* FeZrBr₆ (No. 12), S-on-Br substitution (site 2 of 2), 1 in 24: PET-OMat-S (machine-learned potential) (remark: doubtful: it includes the strain energy of another functional's geometry) substitution energy 1.25 eV
* RbTe (No. 189), Bi-on-Te substitution (site 2 of 2), 1 in 18: r2SCAN substitution energy 1.58 eV
* Ag₅InSn (No. 123), Ga-on-Sn substitution, 1 in 4: HSE06 (remark: doubtful) substitution energy 0.07 eV
* TaSnSSe₃ (No. 156), Bi-on-S substitution, 1 in 4: r2SCAN-L (remark: doubtful: it includes the strain energy of another functional's geometry) substitution energy 2.27 eV
* ordered Sn₀.₈₇₅Ge₀.₁₂₅O (No. 99), Pb-on-Sn substitution (site 3 of 5), 1 in 14: LDA (remark: doubtful: it includes the strain energy of another functional's geometry) substitution energy 0.41 eV
* LaNiCuGa (No. 160), Au-on-Ni substitution, 1 in 8: PET-OMat-S (machine-learned potential) substitution energy -0.15 eV
* Nb₆PtAg (No. 200), Au-on-Ag substitution, 1 in 4: PET-OMAD-S (machine-learned potential) substitution energy -1.25 eV
* fergusonite LuNbO₄, Sn-on-Lu substitution, 1 in 4: r2SCAN+rVV10 substitution energy 7.44 eV
* kyanite (Al₂SiO₅), Ru-on-Al substitution (site 1 of 4), 1 in 8: LAK (remark: doubtful: it includes the strain energy of another functional's geometry) substitution energy 6.49 eV
* Mg₃HfAu₄ (No. 123), Ag-on-Mg substitution (site 1 of 2), 1 in 12: PBEsol substitution energy 1.00 eV
* In4GaP2Sb3 (P1), Al substituting for In (site 1 of 4), 1 in 16: r2SCAN substitution energy -0.32 eV
* ZrNi₄Ga (No. 216), Pb-on-Ga substitution, 1 in 4: r2SCAN+SOC substitution energy 1.36 eV
* BaMgCu₂ (No. 166), Ag-on-Mg substitution, 1 in 8: r2SCAN+rVV10 substitution energy -0.09 eV
* TaPd2 (Immm), Sb substituting for Ta, 1 in 9: PBEsol substitution energy 0.83 eV
* ordered Ga₀.₇₅Al₀.₂₅N (No. 160), As-on-N substitution (site 4 of 4), 1 in 16: r2SCAN+D3(BJ) substitution energy 4.84 eV
* Hg₂SiTe₄ (No. 82), Ga-on-Si substitution, 1 in 5: r2SCAN substitution energy -0.19 eV
* Ca2Pd4Ge3Si (C222), Hf substituting for Ca, 1 in 6: r2SCAN (remark: doubtful) substitution energy 1.45 eV
* Zn4S3Se (R3m), Hg substituting for Zn (site 3 of 4), 1 in 16: vdW-DF2 (remark: doubtful: it includes the strain energy of another functional's geometry) substitution energy 1.64 eV
* Au₂InSn₃ (No. 187), Zn-on-Sn substitution (site 4 of 4), 1 in 18: PET-OMat-S (machine-learned potential) substitution energy 0.17 eV
* InAl₂BP₄ (No. 38), Zn-on-B substitution, 1 in 4: PET-MAD-S 1.6 (machine-learned potential) substitution energy -1.76 eV
* PdGa (No. 198), Al-on-Ga substitution, 1 in 16: HSE06 substitution energy -0.50 eV
* In4Ga3P3Sb4 (P1), Pb substituting for In (site 2 of 4), 1 in 8: PBEsol (remark: doubtful) substitution energy 0.90 eV
* NaFeSO₄F (No. 2), N-on-O substitution (site 4 of 4), 1 in 16: HSE06 (remark: doubtful: it includes the strain energy of another functional's geometry) substitution energy 3.99 eV
* La3Ir4P4 (Immm), Pt substituting for Ir (4-fold site), 1 in 12: r2SCAN substitution energy 0.23 eV